compound & space group & system & theory & remark & result \\
\hline
bare tungsten(110) & - & trimethoxy(phenyl)silane adsorbed, 1.13 nm² surface unit cell & transition-state theory on rev-vdW-DF2//r²SCAN+rVV10 & this method missed its lab check on desorption; crowded by its periodic images & Arrhenius parameter E_a of molecular desorption at 250 °C 4.08 eV; log10 of the molecular desorption rate constant in s⁻¹ at 150 °C -26.7; log10 of the molecular desorption rate constant in s⁻¹ at 250 °C -17.4; log10 of the molecular desorption rate constant in s⁻¹ at 350 °C -11.1; log10 of the molecular desorption rate constant in s⁻¹ at 450 °C -6.6 \\
amorphous SiO2 with 4.1 OH per nm² & - & reaction O-H* + Hf(MeCp)2Me2 → O-Hf(MeCp)2Me* + CH4 (Hf(MeCp)2Me2 = dimethylbis(methylcyclopentadienyl)hafnium) at a full inhibitor layer of acetic acid (bound by AcOH + OH* → C2H3O2* + H2O; 3.4 per nm²), less one molecule per cell,, 1.45 nm² cell, gas at 10 Pa & transition-state theory on HSE06-D3(BJ)//r²SCAN+rVV10 & not checked against measurements; an unconfirmed saddle; one patch of a glass that a learned potential made; the separated products may be too high; the slab has a lower form; with estimated vibrations & log10 of the net turnover frequency in s⁻¹ at 150 °C, neglecting competing reactions -2.5; log10 of the net turnover frequency in s⁻¹ at 250 °C, neglecting competing reactions -2.6; log10 of the net turnover frequency in s⁻¹ at 350 °C, neglecting competing reactions -2.7 \\
wurtzite-type Al₀.₇₅Sc₀.₂₅N containing Zr at 6.25% of cation sites and charge-balancing cation vacancies at 2.08% of cation sites & - & (0001)-oriented film at -3% biaxial strain, single Al₃₂Sc₁₂Zr₃N₄₈ special quasirandom structure, monodomain & r²SCAN+rVV10 & this method missed its lab check & effective d33 of a film clamped by its substrate, along the film normal 6.94 pm/V \\
titanium trialuminide (Al₃Ti) & I4/mmm & free-standing 0.61 nm diameter [001] nanowire, D022 structure, 16 atoms per repeat, as Al12Ti4, 300 K, current along the wire & PBEsol on rescaled r²SCAN geometries & not checked against measurements; partly reconstructed from the ideal cut & conductance in the ballistic limit (Fermi energy shifted by -0.2 eV) 2.08 G₀; conductance in the ballistic limit (Fermi energy shifted by -0.1 eV) 1.77 G₀; conductance in the ballistic limit (Fermi energy shifted by +0.1 eV) 2.43 G₀; conductance in the ballistic limit (Fermi energy shifted by +0.2 eV) 2.56 G₀ \\